| compound | space group | functional | volume [Å³/atom] |
|---|---|---|---|
| IrPt4Al7 | P2/m | PET-OMAD-S (machine-learned potential) | 16.9 |